Simulation summary

formula	symmetry	system	theory	first-shell Ti bond distance (max.) [Å]	mean transverse normal strain [%]
TiCu2 intermetallic	Cmcm	uniaxially strained by +0.75% along [001]	r²SCAN	2.934	-0.176